{"compound": "orthorhombic Lu2EuO4", "space_group": "Pnma", "method": "r2SCAN shifted to the HSE06 gap", "real part of the refractive index for E ∥ a at 589 nm": 2.12, "refractive index n along [010] at λ = 589 nm": 3.41, "n (E ∥ c, λ = 589 nm)": 2.24}
{"compound": "BaLaCuTeS2", "space_group": "Cmcm", "method": "r2SCAN+rVV10 shifted to the HSE06 gap", "real part of the refractive index for E ∥ a at 589 nm": 2.75, "refractive index n along [010] at λ = 589 nm": 2.63, "n (E ∥ c, λ = 589 nm)": 2.73}